Calculated properties

formula & symmetry & system & theory & result \\
\hline
AuAlS2 (1 0 1) surface & P4_2/m & film thickness 4.2 Å & mTASK & calculated minimum vertical band gap 2.982 eV \\
HfTi2O & - & thin film exposing the (100) face, ~9 Å thick, indexed on the ordered crystal's axes, outermost Ti replaced by Mo & GGA-PBEsol & ⟨d_NN⟩ 2.151 angstrom; geometric thickness (center to center of the outermost atoms) 7.037 angstrom; separation between a replacement atom and the closest atom in the rest of the thin film 2.144 angstrom \\
CaMgIn (0 0 1) surface & Pnma & film thickness 8.7 Å & GGA-PBEsol & average DOS within approximately ±0.2 eV of the Fermi level 0.876 states/eV per atom \\
Ba2CaS3 (1 0 0) surface & Immm & film thickness 8.6 Å & TASK & valence band maximum below the vacuum level 4.0 eV \\
FePt3 & I4/mmm & (100) surface, 7.7 Å film & GGA-PBEsol & E_vac − E_F 5.3 eV \\
TaPt & Cmcm & (110) surface, 5.4 Å film & GGA-PBEsol & average DOS within approximately ±0.2 eV of the Fermi level 1.038 states/eV per atom \\
Sc6IrSb2 & P-62m & (10-10) surface, 6.6 Å film & HSE06 & calculated band gap E_g 0.0 eV \\
Ni3GeSi2 & - & thin film exposing the (001) face, film thickness ca. 8 Å, Miller indices {101} in the underlying tetragonal lattice, Pd substitution at the outermost Ni positions & HSE06 & E_vac − E_F 4.5 eV \\